Calculations on InH2(CH3) + SiH4 → InH3 + SiH3CH3 (gas-phase ligand exchange) with PW6B95-D3(BJ)//ωB97X-D3(BJ) (remark: not checked against measurements) yield a H(products) − H(reactants) at 298 K of -19.8 kJ mol⁻¹.

Calculations on the protolysis reaction ZrCl4(g) + (CH3)3CNH2(g) → Zr((CH3)3CNH)Cl3(g) + HCl(g) with PBE0-D3(BJ)//ωB97X-D3(BJ) (remark: the same calculation in ωB97M-V missed its lab check on transition metals' reaction enthalpies) yield a H(products) − H(reactants) at 298 K of 59.5 kJ mol⁻¹.

With r2SCAN-D4//ωB97X-D3(BJ), we obtain for the gas-phase ligand exchange Ti(N(CH3)2)2Cl2 + SiH3N(CH3)2 → Ti(N(CH3)2)3Cl + SiH3Cl (remark: not checked against measurements) a H(products) − H(reactants) at 298 K of 27.5 kJ mol⁻¹.

With r2SCAN-D4//ωB97X-D3(BJ), we obtain for InF3 + SiH2I2 → InF2I + SiH2FI (gas-phase ligand exchange) (remark: not checked against measurements) a H(products) − H(reactants) at 298 K of -149.4 kJ mol⁻¹.